Computed values

ωB97X-D3(BJ) gives gaseous PCl2(OEt)⁺ (doublet, cation of: dichloro(ethoxy)phosphine) a maximum Hirshfeld Nα − Nβ on one Cl atom of 0.16 and an integrated Hirshfeld spin density on the ethoxo ligand of 0.16. ωB97X-D3(BJ) gives gaseous VCl3(NMe2)⁻ (triplet, anion of: trichloro(dimethylamido)vanadium) a maximum Hirshfeld Nα − Nβ on one Cl atom of 0.06 and an integrated spin density on the dimethylamido moiety (Hirshfeld partitioning) of 0.02. ωB97X-D3(BJ) gives gaseous SnCl3(NHtBu)⁻ (doublet, anion of: (tert-butylamido)trichlorotin) a maximum Hirshfeld Nα − Nβ on one Cl atom of 0.20 and a Hirshfeld spin population on the tert-butylamido ligand of 0.05. ωB97X-D3(BJ) predicts that gaseous TaCl4(OiPr)⁺ (doublet, cation of: tetrachloro(isopropoxo)tantalum) has a maximum Hirshfeld Nα − Nβ on one Cl atom of 0.49 and a Hirshfeld spin population of the OiPr group of 0.00. ωB97X-D3(BJ) predicts that gaseous TaCl4(OEt)⁻ (doublet, anion of: tetrachloro(ethoxo)tantalum) has a maximum Hirshfeld Nα − Nβ on one Cl atom of 0.06 and an integrated Hirshfeld spin density on the ethoxo ligand of 0.00. ωB97X-D3(BJ) gives gaseous GeCl3(NEtMe)⁻ (doublet, anion of: trichloro(ethylmethylamino)germane) a maximum Hirshfeld Nα − Nβ on one Cl atom of 0.22 and a Hirshfeld fragment spin of the N-ethyl-N-methylamido moiety of 0.06. ωB97X-D3(BJ) predicts that gaseous GeCl3(OH)⁺ (doublet, cation of: trichloro(hydroxy)germane) has a maximum Hirshfeld Nα − Nβ on one Cl atom of 0.50 and a Hirshfeld spin population on the hydroxo ligand of 0.00. ωB97X-D3(BJ) gives gaseous ScCl2I⁺ (doublet, cation of: dichloroiodoscandium) a maximum Hirshfeld Nα − Nβ on one Cl atom of 0.17 and a Hirshfeld spin on I of 0.82.